DFT-PBEsol gives a (10-10) film of Zr3RhCo2Ga3 (thickness ≈ 12 Å, indices referred to the ordered cell, Fe substituted for the outermost Co) a work function Φ of 3.99 eV.
r²SCAN+SOC predicts that MgZr(100) surface (P4/nmm) (9.2 Å slab) has a work function Φ of 3.39 eV.
DFT (r2SCAN) predicts that Sn replacing Ta (SnTa) in a sheet of PtTa2Se6 (1 out of 6) (remark: doubtful) has a work function Φ of 5.54 eV.
HSE06+D3(BJ) predicts that a sheet of Ti3VTe8 (R-3m) (number of layers: 2) has a work function Φ of 5.25 eV.
DFT-PBEsol gives BaAu2Al3(110) surface (C2/m) (12.5 Å slab) a work function Φ of 3.44 eV.
DFT (r2SCAN) gives HfNb3CN2(100) surface (Imm2) (11.0 Å slab) a work function Φ of 3.13 eV.
hybrid DFT (HSE06) predicts that the (010) surface of TiMo (Pmmn) (11.0 Å film) has a work function Φ of 3.36 eV.
DFT-PBEsol gives TaMn2Co3(010) surface (Cmmm) (6.2 Å slab) a work function Φ of 4.73 eV.
DFT-PBEsol predicts that HfFeRhAl(110) surface (F-43m) (10.8 Å slab) has a work function Φ of 4.48 eV.
DFT (LDA) gives TiIr2RhAl4(11-20) surface (R-3m) (10.7 Å slab) (remark: not the ground state) a work function Φ of 4.60 eV.
HISS gives the (101) surface of Sc5Ru4Ga (P4/mmm) (9.4 Å film) a work function Φ of 3.60 eV.
DFT-PBEsol predicts that a (010) film of CaAuZn2 (thickness ≈ 10 Å, indices referred to the ordered cell, Mg substituted for the outermost Ca) has a work function Φ of 3.79 eV.
r²SCAN+SOC gives BaGa4(100) surface (I4/mmm) (13.6 Å slab) a work function Φ of 3.53 eV.
DFT-PBEsol gives Pd4AuSn(110) surface (C2/m) (10.7 Å slab) a work function Φ of 4.81 eV.
DFT-PBEsol gives NaCl-type CeN(110) surface (7.1 Å slab) a work function Φ of 2.24 eV.
hybrid DFT (HSE06) gives the (110) surface of HfPd2Cu (P4/mmm) (7.1 Å film) (remark: doubtful) a work function Φ of 4.30 eV.
optPBE-vdW predicts that Ba2Cu3O5(100) surface (Cmmm) (4.0 Å slab) has a work function Φ of 4.18 eV.
SCAN+rVV10 predicts that PdAuSnBi(11-20) surface (P3m1) (6.4 Å slab) has a work function Φ of 4.57 eV.
DFT-PBEsol predicts that Sc6N5(110) surface (C2/m) (13.6 Å slab) has a work function Φ of 2.86 eV.
MGGAC gives MgYNi2Si2(11-20) surface (P-3m1) (6.0 Å slab) a work function Φ of 4.17 eV.
r²SCAN+D3(BJ)+SOC gives LaRhSi(001) surface (P2_13) (9.5 Å slab) a work function Φ of 3.19 eV.
DFT-PBEsol predicts that TiPd3Zn2(110) surface (P4/mmm) (8.1 Å slab) has a work function Φ of 4.49 eV.
LDA+SOC predicts that Rb(001) surface (I4/mmm) (5.3 Å slab) has a work function Φ of 2.09 eV. In the lab, Rb (Im-3m) shows a work function of 2.1 eV (photoelectric, photocathode table).
N12 gives a (010) film of Co2Ni3As2 (~11 Å thick, indexed on the ordered crystal's axes) a work function Φ of 3.99 eV.
hybrid DFT (HSE06) gives NbPtGe(001) surface (Pnma) (15.0 Å slab) a work function Φ of 4.57 eV.
DFT-PBEsol gives Ba3Cu2Si4(001) surface (C2/m) (8.7 Å slab) a work function Φ of 3.09 eV.
DFT (r2SCAN) predicts that ordered FeGa0.2Al0.8(110) surface (P4/mmm) (6.0 Å slab) (remark: doubtful) has a work function Φ of 4.48 eV.
DFT-PBEsol gives the (110) surface of Sc4RuAg3 (P4/mmm) (4.6 Å film) a work function Φ of 3.58 eV.
rVV10 predicts that the (101) surface of Co5Si (P4/mmm) (9.9 Å film) has a work function Φ of 4.75 eV.
DFT (r2SCAN) predicts that Ba2LaAu(110) surface (P4mm) (13.8 Å slab) has a work function Φ of 2.31 eV.
DFT (r2SCAN) predicts that BaAg(010) surface (Pnma) (4.9 Å slab) has a work function Φ of 2.41 eV.
DFT (r2SCAN) predicts that a (10-10) film of Mg3Sc3Pd2Au (thickness ≈ 12 Å, indices referred to the ordered cell, Cd substituted for the outermost Mg) has a work function Φ of 3.68 eV.